unsupported (10-11)-oriented slab of 6 cation layers from the P-3m1 hexagonal polymorph of La2O3, Miller indices referred to a 3.9 × 3.9 × 6.1 Å cell, 2×1 surface cell, 3 HF adsorbed per 55 Å² cell on each surface
functional: r2SCAN+rVV10
remark: not checked against measurements
effective coordination number in cation layer 1 (counted from the surface, mean of both faces): 5.9
effective coordination number in cation layer 2 (counted from the surface, mean of both faces): 6.2
effective coordination number in cation layer 3 (counted from the surface, mean of both faces): 5.9